Simulation summary

compound; space group; system; theory; density of electronic states g(E) within roughly 0.4 eV on either side of the Fermi level [states/eV per atom]
ordered Hf0.5Zr0.5Mo2; #216; Cr dopant on a Mo site, 25% Cr doping; LDA; 0.665
Ti2CN; #166; O dopant on a N site, 25% O doping; r2SCAN; 0.334
NiMg; #221; Pt dopant on a Ni site, substitution level 1/16; PBEsol; 0.472
Pt2Bi3Sb; #148; -; PBE; 0.300
cubic Laves phase HfZn2; -; Ta dopant on a Hf site, 25% Ta doping; rev-vdW-DF2; 0.870
NiAs-type platinum monobismuthide; -; Sb dopant on a Bi site, substitution level 1/16; PBEsol; 0.464
Ba2LaCu2TaO8; #123; Ag dopant on a Cu site, substitution level 1/4; PBEsol; 0.137
Si5C; #44; neutral F interstitial defect, 30-atom supercell; PBE+D3(BJ); 0.114